First-principles data

With HSE06-D3(BJ)//r2SCAN+rVV10, we obtain for the etch step ClF3(g) → ClF (on 1 Si) + 2 F (each on 1 Si) (ClF3 breaking its Cl-F bond) on bare β-Si3N4(0001) (1.50 nm² cell) (remark: the surface is metastable, as it has a lower form) a calculated E_g of the thin slab before reaction, surface states included of 3.77 eV, an energy of the highest occupied state of the initial slab, referenced to vacuum of -6.76 eV and an E_LUMO − E_vac of the slab before reaction of -2.99 eV.
Calculations on the etch step (*O)3Si(OH) + H2O(g) → (*O)2Si(OH)2 + *OH (H2O breaking the Si-O back bond, with a neighbouring group of the surface as the proton's relay) on (10-10) face of α-quartz SiO2 carrying 7.6 vicinal silanol groups per nm² (A_cell = 1.31 nm²) with HSE06-D3(BJ)//r2SCAN+rVV10 yield a calculated E_g of the thin slab before reaction, surface states included of 7.54 eV, an energy of the highest occupied state of the initial slab, referenced to vacuum of -9.41 eV, an E_LUMO − E_vac of the slab before reaction of -1.87 eV and a calculated HOMO–LUMO gap of the thin slab with the reaction products adsorbed, including surface states of 7.36 eV.